r²SCAN+D3(BJ) gives tetragonal BaAl$_{4}$ (I4/mmm) ((001) biaxial strain, ε = +1.5%) a cell volume per atom of 23.8 Å3/atom.

r2SCAN predicts that a 2D form of Bi$_{2}$Sb$_{4}$Se$_{6}$Te$_{3}$ has a conduction band minimum below the vacuum level of 4.77 eV.